DFT results

- NbCoPb (F-43m): r²SCAN volume 18.2 Å³/atom
- PbMgP2 (I-42d): r2SCAN+D3(BJ) volume 26.0 Å³/atom